Calculated properties

* Ti-Ta-Ru compound TiTaRu₂ (P4/mmm), (1 1 0) surface, 4.3 Å thick layer: PBE electron work function 4.4 eV
* TiGe₃S₄Se₄, 2D sheet: LDA (remark: doubtful) electron work function 6.0 eV
* Y2AlSi2 (Immm), (100) surface, 6.1 Å film: r2SCAN electron work function 3.6 eV
* Li2CdSnGe2 (R3m), (11-20) surface, 8.9 Å film: PBE electron work function 3.9 eV
* Cu-Zn compound CuZn, (110)-cut slab, ~8 Å thick, outermost Cu replaced by Ni: PBE electron work function 4.7 eV
* Cu-Ti-Sn compound CuTiSn (P6₃mc), (101̄0) surface, 3.8 Å thick layer: PBE electron work function 4.5 eV
* tungsten molybdenum silicide W₂MoSi₆ (C222), (0 0 1) surface, 13.3 Å thick layer: r2SCAN electron work function 4.2 eV
* PtCoO₂ delafossite, (112̄0) surface, 4.2 Å thick layer: PBEsol electron work function 4.7 eV
* Hf₄C₃N (R3̄m), (112̄0) surface, 4.9 Å thick layer: PBEsol electron work function 3.7 eV
* hexagonal Pd₂Si, (101̄0) surface, 16.8 Å thick layer: revPBE electron work function 4.4 eV; vs lab value: Pd2Si (P-62m): work function = 5.1 eV (approximate mid-value of reported values)
* Ca-Au-Pb compound Ca₂Au₂Pb (P4/mbm), (1 0 0) surface, 3.9 Å thick layer: LDA electron work function 3.5 eV
* ZrSiSe (P4/nmm), (1 0 0) surface, 9.0 Å thick layer: HSE06 electron work function 4.6 eV